DFT results

We ran r²SCAN, of the electrons alone, at long wavelengths on ZnGa2S4 (Fd-3m) and found that its refractive index is 2.640 and its linear birefringence is 0.000.
We ran HSE06, of the electrons alone, at long wavelengths on KAl23O34 (Amm2) and found that its refractive index is 1.686 and its linear birefringence is 0.020.